PBEsol run on α-cristobalite SiO2(101) surface with 4.9 single silanol groups per nm², band of the Mo-Cl stretch of Cl bonded to Mo (one mode per cell) at the reacting site after the step O-MoCl4* + AlMe3 → O-MoMeCl3* + AlMe2Cl (earlier: MoCl5 binds at O-H and loses Cl as HCl), 1.6 nm² cell (remark: the product may have lower forms) finished: bond length averaged over the stretching bonds = 2.256 Å